Calculated properties

Bi2Au7CdPd8 (#8) by HISS (remark: doubtful: it includes the strain energy of another functional's geometry) -> enthalpy of mixing ΔH_mix from the I4/mmm end members Pd4Au4Bi and Pd4Cd4Bi -18.26 meV atom⁻¹